SnPO₃Cl₃ (P-1, No. 2); r2SCAN (remark: the crystal is unstable); decomposition energy per O₂ released 5.61 eV per molecule